Simulation summary

Calculations on Zn$_{2}$NiCo$_{11}$Ru$_{2}$ (I4/mmm) with DFT (PBEsol) yield a magnetization M of 0.73 Bohr magnetons per atom.